| formula | symmetry | method | elastic constant C11 [GPa] | elastic constant C12 [GPa] | elastic constant C13 [GPa] | elastic constant C22 [GPa] | elastic constant C23 [GPa] | elastic constant C33 [GPa] |
|---|---|---|---|---|---|---|---|---|
| orthorhombic Y2CuZn3 | Pmm2, No. 25 | DFT (r2SCAN) | 80.8 | 54.5 | 60.2 | 146 | 58.6 | 143 |